Q: What does r2SCAN+rVV10 give for Tl3GeTe3 (P-1, triclinic)?
A: The mean electron mass is 0.42 m_e.

Task: estimate the r2SCAN+rVV10 result for RbNaMg2Sb2 (P4mm, tetragonal).
Answer: mean electron mass 0.22 m_e

Q: What does r2SCAN+U give for HfMoO4 (C2/m)?
A: The mean electron mass is 2.70 m_e.

Q: What does r2SCAN+rVV10 give for CaYAgTe3 (Cmcm, orthorhombic)?
A: The mean electron mass is 0.68 m_e.